## Co (cobalt) in #194, relaxed [0001] tensile loading at a fixed hydrostatic pressure of 4 GPa, with the pressurized crystal as the stress and strain reference
GGA-PBEsol results
remark: not checked against measurements; approximate; only a few wavevectors were tested
ideal strength (true stress, limited by phonon instability): 33.0 GPa
tensile engineering strain at first instability: 10.8 %

## Ni (nickel) in #225, sheared along [110] on (001), cell otherwise free to relax
GGA-PBEsol results
remark: not checked against measurements; approximate; only a few wavevectors were tested
ideal strength (true stress, limited by elastic instability): 16.5 GPa
critical engineering shear strain γ_c for the first lattice instability: 14.1 %

## WC (tungsten carbide) in #187, isostructural with WC, tensile axis [0001], superposed isotropic pressure held at 8 GPa, remaining stresses relaxed, stress and strain with respect to the hydrostatically compressed crystal
r²SCAN results
remark: not checked against measurements; approximate; only a few wavevectors were tested
ideal strength (true stress, limited by phonon instability): 90.8 GPa
tensile engineering strain at first instability: 13.1 %

## Al3Sc (scandium trialuminide) in #221, L12 structure, hydrostatic tension of 2 GPa held constant, [100] uniaxial tension, other stresses relaxed, stress and strain zeroed at the hydrostatic state
r²SCAN results
remark: not checked against measurements; approximate; only a few wavevectors were tested
ideal strength (true stress, limited by elastic instability): 13.7 GPa
tensile engineering strain at first instability: 12.2 %